formula, space group, case, method, walk-off angle ρ for the best phase-matched direction at 1064 nm [degrees], birefringence at 1064 nm, shortest phase-matching SHG output wavelength [nm]
ordered Sc0.5Al0.5N, P3m1, wavelength: 1064, "crystal optics for second-harmonic generation (r2SCAN+rVV10's bands, shifted to HSE06's gap)", 4.0, 0.151, 374
PbTiO3 (lead titanate), R3m, wavelength: 1064, "crystal optics for second-harmonic generation (r2SCAN+rVV10's bands, shifted to HSE06's gap)", 3.0, 0.134, 458
AlLiSiS4, P222, wavelength: 1064, "crystal optics for second-harmonic generation (r2SCAN's bands, shifted to HSE06's gap)", 1.3, 0.063, 490
TiCaK2O4, I-4, wavelength: 1064, "crystal optics for second-harmonic generation (r2SCAN's bands, shifted to HSE06's gap)", 0.1, 0.025, 531